Calculated properties

## amorphous In-Ga oxide (In:Ga = 1:2), O atom (bonded to 1 In and 3 Ga; 2.71 Å from the defect) at an O vacancy holding two H (charge 0; as two H on metals; the missing O was bonded to 2 Ga; nearest metals Ga at 1.7 Å, Ga at 1.9 Å, Ga at 2.6 Å, In at 3.4 Å and In at 3.5 Å)
r²SCAN results
remark: not checked against measurements; a learned potential made the glass; includes a lasting rearrangement of the glass; with the core hole its sign may differ
initial-state O 1s binding-energy shift (relative to its element's mean in the defect-free film): 0.71 eV
initial-state O 1s binding-energy shift (relative to the same atom without the defect): 0.00 eV

## the gas-phase reaction Hf(nPr)(OMe)3 → Hf(OMe)3 + nPr
a collision-limit estimate on PBE0-D3(BJ) results
remark: not checked against measurements
log10 of an upper bound on the high-pressure rate constant in s⁻¹ (200 °C): -11.6
log10 of an upper bound on the high-pressure rate constant in s⁻¹ (300 °C): -6.0
log10 of an upper bound on the high-pressure rate constant in s⁻¹ (400 °C): -2.0

## aqueous germanium–germanium bond oxidation in the GeH(GeH$_3$)$_2$–GeH$_3$ cluster model of Ge with peracetic acid as the oxidant, extra explicit H2O: 3, etchant: 1 mol/L, mechanism: one-step oxidation
PBE0-D3(BJ)/SMD//B3LYP-D4 results
remark: this method missed its lab check
Gibbs energy of the transition state relative to the separated reactants (2 Ge-O bonds form, Ge-Ge breaks, O-O breaks and H transfer, 25 °C): 126.7 kJ/mol

## gaseous ZnCl2(py), name: dichloro(pyridine)zinc
G0W0@ωB97X-D3(BJ)//ωB97X-D3(BJ) results
remark: not checked against measurements
binding energy of occupied level 2 (counted from the highest, with levels of like energy grouped): 10.6 eV
binding energy of occupied level 3 (counted from the highest, with levels of like energy grouped): 10.8 eV
binding energy of occupied level 4 (counted from the highest, with levels of like energy grouped): 11.0 eV
binding energy of occupied level 5 (counted from the highest, with levels of like energy grouped): 11.6 eV
binding energy of occupied level 6 (counted from the highest, with levels of like energy grouped): 11.6 eV
binding energy of occupied level 7 (counted from the highest, with levels of like energy grouped): 11.8 eV

## B1-MgO/B1-CaO (111) superlattice, stress-free R-3m phase, 2/2 cation-plane repeat, referred to the pseudocubic cell with a ≤ b ≤ c
PBEsol on r2SCAN+rVV10 geometries results
remark: not checked against measurements
mean Born effective charge of Mg along a: 2.10 e
mean Born effective charge of Mg along b: 2.10 e
mean Born effective charge of Mg along c: 2.10 e
mean Born effective charge of Ca along a: 2.31 e
mean Born effective charge of Ca along b: 2.31 e
mean Born effective charge of Ca along c: 2.31 e

## reaction Ti(CH3)2Cp2* → Ti(CH3)2(Cp)* + (Cp)* on Si-terminated C54-TiSi2(111) precovered with 8.8 Cl per nm², supercell area of 1.82 nm²
harmonic transition-state theory on RPBE//rev-vdW-DF2 results
remark: the surface itself rearranges; the layer rearranges into a lower form than its reference; the barrier may be far too high, as the path may not begin at the reactant's lowest pose; counts from the reactant's rearranged layer; the top may be too high, as its layer is in a higher form than the reactant's; may include a further rebuilding of the surface; a lower path may have been missed; only an estimate, as no saddle converged; may be too fast, as any rise to the separated fragments isn't counted; the reactant is unbound in this method, so this means little
log10 of the forward rate constant in s⁻¹ (200 °C): -11.8
log10 of the forward rate constant in s⁻¹ (300 °C): -7.4
log10 of the forward rate constant in s⁻¹ (400 °C): -4.3

## amorphous HfO2 on amorphous InGa3Zn2O8, O atom (bonded to 1 H at 0.97 Å, 1 Ga at 1.91 Å and 1 Zn at 1.92 Å; bonded to the added H; 1.5 Å into the amorphous InGa3Zn2O8 from the interface) at Al on Ga's site with added H (charge +1; 1.4 Å into the amorphous InGa3Zn2O8 from the interface) in a stack
PBEsol ΔSCF on HSE06 geometries results
remark: atoms' shifts narrowly missed their lab check; one small model of the interface
core-level O 1s binding-energy shift (relative to the same atom without the defect): 1.92 eV
initial-state part of the O 1s shift (relative to the same atom without the defect): 1.31 eV
final-state (screening) part of the O 1s shift (relative to the same atom without the defect): 0.61 eV

## tetragonal PbTiO3 (P4mm), As on O's site, on the 1b site with 1 Ti neighbours at a mean 1.76 Å, in the growth that favours it most, with chemical potentials relative to the elements of -0.01 eV for As and -2.51 eV for O
r2SCAN with HSE06 band edges results
remark: an unsure finite-size correction; not checked against measurements
formation energy with Fermi level at valence band top (charge +7): -3.63 eV
formation energy with Fermi level at valence band top (charge +6): -2.36 eV